BaRuO4 [P21/c], (001) surface, ending in half a plane of O over Ba, from the bulk band edges by r2SCAN meta-GGA -> ionization energy 5.48 eV
PtP$_{2}$S$_{6}$ [C2], N dopant on a S site (NS), site 4c at 0.24 -0.0 0.76 by r²SCAN+rVV10 with HSE06 band edges (remark: further charges may be stable) -> transition level above valence band (0/-1) 1.01 eV, transition level below conduction band (0/-1) 0.90 eV
molybdenum disulfide (MoS$_{2}$) [P6$_{3}$/mmc], vacant Mo site (VMo), in the growth that favours it most by r²SCAN+rVV10 with HSE06 band edges (remark: The perfect crystal gains by a distortion that a defect or a carrier set off in another calculation, so it is probably unstable at 0 K, and these numbers are for the undistorted form) -> formation energy with Fermi level at valence band top (charge +1) 4.61 eV, formation energy with Fermi level at valence band top (charge 0) 4.51 eV, formation energy with Fermi level at valence band top (charge -1) 5.27 eV, formation energy with Fermi level at valence band top (charge -2) 6.54 eV, formation energy with Fermi level at valence band top (charge -3) 7.96 eV, formation energy with Fermi level at valence band top (charge -4) 9.14 eV
Cr$_{0.5}$Ti$_{1.5}$AlC [P6$_{3}$/mmc], random mixed crystal by r2SCAN meta-GGA -> volume 13.1 Å³/atom
SrCuScS3 [Cmcm], S vacancy, site 8f at 0 0.37 0.56 by r²SCAN with HSE06 band edges (remark: further charges may be stable) -> zero phonon line (hole capture at charge +1) 1.05 eV, relaxation energy (hole capture at charge +1) 0.64 eV, mean phonon energy (hole capture at charge +1) 23 meV, lower bound on the Huang Rhys factor (hole capture at charge +1) 27.5, classical barrier to nonradiative capture (hole capture at charge +1) 0.07 eV
Cd2ZnTe2Se [Cmc21], F on Se's site by r²SCAN+rVV10 with HSE06 band edges -> transition level above valence band (+1/-1) 1.20 eV, transition level below conduction band (+1/-1) 0.55 eV
alpha-quartz silica, As-H pair ($\mathrm{As_{Si}}$–$\mathrm{H_{i}}$) by r2SCAN meta-GGA -> transition level above valence band (0/-2) 6.00 eV
ScPdGa$_{2}$ [Cmcm], (110) surface plane, Sc termination above Pd by r2SCAN meta-GGA -> outer atoms move out from slab middle (Sc) -0.31 Å
Rb2ZrF6 [P-3m1], (10-10) surface, ending in RbF over 2 F, from the bulk band edges by r2SCAN meta-GGA -> electron affinity 0.28 eV
chalcopyrite silver aluminum telluride, vacant Al site (VAl) by HSE06 hybrid DFT -> transition level above valence band (0/-1) 0.73 eV, transition level below conduction band (0/-1) 1.38 eV, transition level above valence band (-1/-2) 0.74 eV, transition level below conduction band (-1/-2) 1.37 eV, transition level above valence band (-2/-3) 1.20 eV, transition level below conduction band (-2/-3) 0.91 eV
Be2GeSiAs4 [I-4], neutral Be vacancy, site 2a at 0 0 0, Be-rich by r2SCAN meta-GGA -> defect formation energy 2.67 eV
Hf$_{3}$Te$_{2}$ [I4/mmm], single gold impurity atom by r²SCAN+rVV10 (remark: it replaces Te; with a chemical potential of -1.77 eV for the replaced atom) -> heat of solution from its element 0.46 eV
ErBi$_{2}$O$_{4}$Cl [P4/mmm], Pm dopant on a Bi site (PmBi), in the growth that favours it most by r²SCAN with HSE06 band edges -> formation energy with Fermi level in mid gap 0.10 eV
ZrTeSe [C2/m] by r²SCAN+rVV10 -> computed band gap 0.00 eV
AgHg$_{2}$AlTe$_{4}$ [I$\bar{4}$2m], vacant Al site (VAl), in the growth that favours it most by r²SCAN+rVV10 with HSE06 band edges -> formation energy with Fermi level in mid gap 1.31 eV
Mg$_{6}$ZrO$_{8}$ [Fm$\bar{3}$m], vacant O site (VO), site 24e at 0.24 0 0 by r²SCAN with HSE06 band edges (remark: The perfect crystal gains by a distortion that a defect or a carrier set off in another calculation, so it is probably unstable at 0 K, and these numbers are for the undistorted form) -> unpaired electrons (charge +2) 0.00, unpaired electrons (charge +1) 1, unpaired electrons (charge 0) 0.00, unpaired electrons (charge -1) 1
HgC4N3H5Cl2 [P21/m], (011) surface, ending in H (out of NH2) over H (out of HCl2), 2 C (out of C3N), CNH (out of HgC2N2H2), CN (out of C3N), Cl (out of HCl2), NH (out of NH2) and H, from the bulk band edges by HSE06 hybrid DFT -> ionization energy 6.07 eV
HfTaCr$_{4}$ [F$\bar{4}$3m], (100) surface plane, 2 Cr termination above Ta by r2SCAN meta-GGA -> work function 3.99 eV
Tl$_{2}$AlF$_{5}$ [Cmcm], (100) surface plane, half a layer of Tl termination above F, from the bulk band edges by HSE06 hybrid DFT -> ionization energy 6.63 eV
HgCd$_{7}$Te$_{8}$ [F$\bar{4}$3m], Li dopant on a Hg site (LiHg) by r²SCAN+rVV10 with HSE06 band edges -> transition level above valence band (0/-1) 0.06 eV, transition level below conduction band (0/-1) 1.22 eV
monoclinic Cr$_{3}$Se$_{4}$ [C2/m], (001) surface plane, half a layer of Cr termination above Se by r2SCAN meta-GGA -> mean surface energy 0.89 J/m², mean tensile surface stress averaged over directions 0.5 N/m
Mg$_{2}$Ga [P$\bar{6}$2c], (10$\bar{1}$0) surface plane, Mg termination above Mg and 2 Ga by r2SCAN meta-GGA -> work function 3.89 eV
Mg$_{3}$WO$_{6}$ [R$\bar{3}$], vacant Mg site (VMg), in the growth that favours it most by r²SCAN with HSE06 band edges -> formation energy with Fermi level in mid gap 1.98 eV
NdZn$_{2}$ [Imma], (011) surface plane, NdZn termination above Zn by r2SCAN meta-GGA -> work function 2.99 eV
β-Nb2C [P-31m], C and Nb on each other's sites, charge: 0 by r2SCAN meta-GGA (remark: ends as another defect, in which an exchanged atom lies far from the site that it was given) -> energy to exchange two nearby atoms 11.01 eV
CuSiAsS [R3m], (11$\bar{2}$0) surface plane, CuSiAsS termination above CuSiAsS, from the bulk band edges by HSE06 hybrid DFT -> ionization energy 5.14 eV
ZnSbN [Cm], (001) surface, ending in N over N and Sb and, on the other side, ending in Sb over Zn, Zn, Sb and N by r²SCAN+rVV10 -> mean tensile surface stress averaged over directions 0.1 N/m
Al$_{2}$BiSb [I$\bar{4}$2d], (110) surface plane, Al$_{2}$BiSb termination above Al$_{2}$BiSb by r²SCAN+rVV10 -> outer atoms move out from slab middle (Al) -0.55 Å, outer atoms move out from slab middle (Bi) 0.32 Å, outer atoms move out from slab middle (Sb) 0.25 Å
Cs$_{2}$Ac$_{2}$ZrSe$_{6}$ [C2/m], vacant Ac site (VAc), in the growth that favours it most by r²SCAN+rVV10 with HSE06 band edges (remark: further charges may be stable) -> formation energy with Fermi level in mid gap 2.15 eV
Cd$_{2}$TeSe [I$\bar{4}$2d], vacant Se site (VSe), in the growth that favours it most by r²SCAN+rVV10 with HSE06 band edges (remark: further charges may be stable) -> formation energy with Fermi level at valence band top (charge +2) -0.02 eV, formation energy with Fermi level at valence band top (charge +1) 1.16 eV, formation energy with Fermi level at valence band top (charge 0) 1.57 eV
ThNiIn [P$\bar{6}$2m], (10$\bar{1}$0) surface plane, half a layer of ThNiIn termination above In by r2SCAN meta-GGA -> outer atoms move out from slab middle (Ni) -0.46 Å, outer atoms move out from slab middle (Th) -0.27 Å, outer atoms move out from slab middle (In) 0.16 Å
ZnMnHfS$_{4}$ [Imma], (101) surface plane, half a layer of Mn termination above Zn by r2SCAN meta-GGA -> outer atoms move out from slab middle (Mn) -0.53 Å